First-principles data

crystal, space group, case, functional, remark, result
C₅RuSe₅, No. 15, -, r²SCAN+rVV10+SOC, -, m_e* 2.93 m_e
Al6Se5S, P3m1, -, PET-OMat-S+D3(BJ) (machine-learned potential), -, average volume per atom 24 Å^3/atom
Sr2PtAl, R3m, +2.4% biaxial strain in the (0001) plane, r²SCAN, -, cell parameter a 4.439 Å; c-axis lattice parameter 24.58 Å; theoretical density 4.718 g/cm³; average nearest-neighbor distance 2.934 Å; shortest bond length from Al to its first coordination sphere 2.563 Å; distance from Al to its farthest first-shell neighbor 2.563 Å
W6AgSe8, R-3, on the lattice of Cr6AgSe8, r²SCAN, -, "elastic stiffness coefficient c33 332.0 GPa; elastic stiffness coefficient c44 40.60 GPa; ν_H 0.375; aggregate compressional wave velocity V_P 4.145 km/s; speed of sound (shear waves, polycrystal) 1.854 km/s; Θ_D (elastic) 236.2 K"
Ag₄Al₂Y₃, No. 12, -, r²SCAN, -, ΔH_f -0.4 eV per atom
Ta3SBr7, Cm, -, OFR2, -, median energy of optical transitions 4.759 eV
GePdTi, No. 187, -, GGA-PBEsol, -, lowest Γ-point phonon frequency excluding acoustic modes (imaginary reported as negative) 88.31 cm^-1
Ge₂Sn₃, No. 44, -1% [001] uniaxial strain, GFN1-xTB (tight binding), -, average volume per atom 29 Å^3/atom
MnFe5Co2, I4/mmm, -, LDA, -, electronic density of states near the Fermi level (within about 0.2 eV) 1.025 states/eV per atom; spin polarisation near the Fermi level 32.18 %; largest local magnetic moment (spin contribution) 2.355 Bohr magnetons
CuGe4Se3Te2, I4mm, -, LDA, -, ΔH_f -0.1 eV per atom
CdHg₂S₄Zn, No. 40, -, MN15, doubtful: it includes the strain energy of another functional's geometry, energy relative to the I-42m ordering 13.76 meV/atom
GeTiO3, P4mm, -, LAK, -, average volume per atom 13 Å^3/atom